Q: What does r²SCAN+U+rVV10 give for NH₄Fe(SO₄)₂ (space group R3)?
A: The nearest-neighbour bond length d(N–H) is 1.02 Å, the nearest-neighbour bond length d(S–O) is 1.44 Å and the nearest-neighbour bond length d(Fe–O) is 2.00 Å.

Q: What does r²SCAN give for Pd₂PtTe₂ (space group Ibam)?
A: The Te 5p orbital occupancy per atom is 4.0 and the tellurium 5p band centre (filled states only, Fermi level at zero) is -4.59 eV.

Task: estimate the r²SCAN+rVV10 result for C₆H₁₀ClNO (space group C2/c).
Answer: electron effective mass along an axis tilted 7 degrees from [101] 3.2 m_0, electron effective mass along an axis tilted 22 degrees from [101̄] 3.9 m_0 and m_e*[010] 6.3 m_0

Q: What does r²SCAN+U give for BiCu₂F₆ (space group P1̄)?
A: The formation energy from the elements is -2.03 eV/atom.

Q: What does r²SCAN give for La2Ti3O9 (space group P-1)?
A: The G is 39.2 GPa, the modulus of elasticity is 107 GPa, the Poisson ratio (ν) is 0.36, the crystal density is 5.07 g/cm3, the bulk modulus of elasticity is 127 GPa and the A^U is 1.6.

Q: What does r²SCAN give for Na₂PuAlH₈ (space group P2/m)?
A: The energy separation to the next valence band of the same spin is 0.33 eV.

Task: estimate the r²SCAN+rVV10 result for Rb₃Bi₂As (space group C2/c).
Answer: density of states at the Fermi level with spin-orbit coupling 0.37 per eV per atom

Task: estimate the r²SCAN result for Pu₂AsS (space group R3̄m).
Answer: ε_2^inter(0.5 eV) 18, ε_2^inter(0.75 eV) 17, ε_2^inter(1 eV) 18, ε_2^inter(1.25 eV) 32, ε_2^inter(1.5 eV) 16 and ε_2^inter(2 eV) 8.0